First-principles data

Ag2 Ga1 Mg8 (Immm, orthorhombic) by DFT-r2SCAN → field gradient Vzz (Ag) 1.57 ×10²¹ V/m², field gradient's asymmetry (Ag) 0.51, field gradient Vzz (Ga) -3.92 ×10²¹ V/m², field gradient's asymmetry (Ga) 0.45, quadrupole coupling size (Ga) 16.2 MHz, highest NQR line (Ga) 8.38 MHz